At the optB88-vdW//r²SCAN+rVV10 level, tricarbonyl(trimethylenemethane)ruthenium adsorbed on a full inhibitor layer of trimethoxy(propyl)silane (bound by Si(nPr)(OMe)3 → SiC5H13O2* + CH3O*; 1.7 per nm²) on bare TiN(100) (1.78 nm² cell) (remark: not checked against measurements; its electronic state is in doubt) shows a molecular adsorption energy, E(surface + molecule) − E(surface) − E(molecule) of -0.63 eV.

At the rev-vdW-DF2//r²SCAN+rVV10 level, tetrakis(dimethylamido)hafnium adsorbed on a full inhibitor layer of ethanol (bound by EtOH → C2H5O* + ½ H2; 5.9 per nm²), less one molecule per cell, on clean Mo(110) surface (1.54 nm² cell) (remark: not checked against measurements; the reference layer relaxed to a lower form) shows a molecular adsorption energy, E(surface + molecule) − E(surface) − E(molecule) of -0.55 eV.

At the r²SCAN+rVV10 level, ethanethiol adsorbed on clean W(110) surface (1.13 nm² cell) shows a molecular adsorption energy, E(surface + molecule) − E(surface) − E(molecule) of -2.02 eV.

According to HSE06-D3(BJ)//r²SCAN+rVV10, MoCl5 adsorbed on a full inhibitor layer of butanethiol (bound by BuSH + OH* → C4H9S* + H2O; 5.6 per nm²) on Cu2O(100) with bridging OH at an areal density of 5.6/nm², standing in for copper's native oxide (1.43 nm² cell) (remark: not checked against measurements; its electronic state is in doubt; the adsorbed precursor is ionized, so this holds only at about one per cell) has a molecular adsorption energy, E(surface + molecule) − E(surface) − E(molecule) of -0.68 eV.

According to ωB97M-V//r²SCAN+rVV10, bis(ethylcyclopentadienyl)ruthenium adsorbed on a full inhibitor layer of acetic acid (bound by AcOH + OH* → C2H3O2* + H2O; 3.4 per nm²) on a-SiO2 with an OH site density of 4.1 sites/nm² (1.45 nm² cell) (remark: not checked against measurements; one patch of a glass that a learned potential made; the slab has a lower form) has a molecular adsorption energy, E(surface + molecule) − E(surface) − E(molecule) of -0.93 eV.

At the HSE06-D3(BJ)//r²SCAN+rVV10 level, tetrakis(dimethylamido)hafnium adsorbed on a full inhibitor layer of bis(dimethylamino)dimethylsilane (bound by SiMe2(NMe2)2 + H* → SiC4H12N* + C2H7N; 2.0 per nm²) on β-Si3N4(0001) with 6.0 OH and 6.0 NH per nm² (1.50 nm² cell) (remark: not checked against measurements; the slab has a lower form) shows a molecular adsorption energy, E(surface + molecule) − E(surface) − E(molecule) of -0.67 eV.

According to r²SCAN+rVV10, HfCl4 adsorbed on a full inhibitor layer of butylphosphonic acid (bound by BuPO3H2 + OH* → PC4H10O3* + H2O; 3.4 per nm²) on a-TiO2 with an OH site density of 4.1 sites/nm² (1.46 nm² cell) (remark: not checked against measurements; one patch of a glass that a learned potential made) has a molecular adsorption energy, E(surface + molecule) − E(surface) − E(molecule) of -1.61 eV.

According to HSE06-D3(BJ)//r²SCAN+rVV10, MoOCl4 adsorbed on a full inhibitor layer of acetic acid (bound by AcOH + OH* → C2H3O2* + H2O; 5.4 per nm²) on a-Al2O3 with an OH site density of 7.2 sites/nm² (1.11 nm² cell) (remark: not checked against measurements; one patch of a glass that a learned potential made; the reference layer relaxed to a lower form; the slab has a lower form) has a molecular adsorption energy, E(surface + molecule) − E(surface) − E(molecule) of -1.00 eV.

According to rev-vdW-DF2//r²SCAN+rVV10, bis(ethylcyclopentadienyl)ruthenium adsorbed on a full inhibitor layer of pentanenitrile (bound by BuCN → C5H8N* + ½ H2; 2.5 per nm²), less one molecule per cell, on bare Ru(0001) (1.57 nm² cell) (remark: not checked against measurements) has a molecular adsorption energy, E(surface + molecule) − E(surface) − E(molecule) of -0.76 eV.

At the HSE06-D3(BJ)//r²SCAN+rVV10 level, HfCl4 adsorbed on a full inhibitor layer of butanethiol (bound by BuSH + OH* → C4H9S* + H2O; 3.3 per nm²), less one molecule per cell, on a-HfO2 with an OH site density of 6.7 sites/nm² (1.19 nm² cell) (remark: not checked against measurements; one patch of a glass that a learned potential made) shows a molecular adsorption energy, E(surface + molecule) − E(surface) − E(molecule) of -1.92 eV.

At the RPBE//r²SCAN+rVV10 level, ethanol adsorbed on clean Co(0001) surface (0.84 nm² cell) (remark: not checked against measurements) shows a molecular adsorption energy, E(surface + molecule) − E(surface) − E(molecule) of 0.08 eV.

According to rev-vdW-DF2//r²SCAN+rVV10, tricarbonyl(trimethylenemethane)ruthenium adsorbed on a full inhibitor layer of hexafluoroacetylacetone (enol) (bound by Hhfac → C5HO2F6* + ½ H2; 2.7 per nm²), less one molecule per cell, on clean Cu(111) surface (1.48 nm² cell) (remark: not checked against measurements; the inhibitors move aside, over an unknown barrier) has a molecular adsorption energy, E(surface + molecule) − E(surface) − E(molecule) of -0.55 eV.

According to ωB97M-V//r²SCAN+rVV10, H2 adsorbed on hydroxylated monoclinic ZrO2(-111), with 4.5 bridging OH per nm², carrying the product of O-H* + RuCp2 → O-Ru(C5H5)* + CpH (1.33 nm² cell) (remark: not checked against measurements; the precursor's own reaction is doubtful) has a molecular adsorption energy, E(surface + molecule) − E(surface) − E(molecule) of -0.11 eV.

At the r²SCAN+rVV10 level, H2O adsorbed on a full inhibitor layer of acetic acid (bound by AcOH + OH* → C2H3O2* + H2O; 3.9 per nm²) on amorphous Ta2O5 with 4.7 OH per nm² (1.27 nm² cell) (remark: this method missed its lab check on layers' densities and losses; includes a rearrangement of the surface; one patch of a glass that a learned potential made; the reference surface relaxed to a lower form; the slab has a lower form) shows a molecular adsorption energy, E(surface + molecule) − E(surface) − E(molecule) of -1.09 eV.

At the rev-vdW-DF2//r²SCAN+rVV10 level, H2 adsorbed on NH2/NH3-terminated AlN(0001) (75%/25% of top-layer Al sites) after N-H* + MoCl5 → N-MoCl4* + HCl (1.00 nm² cell) (remark: not checked against measurements; the polar slab has an unscreened field; the precursor's own reaction is doubtful) shows a molecular adsorption energy, E(surface + molecule) − E(surface) − E(molecule) of 0.00 eV.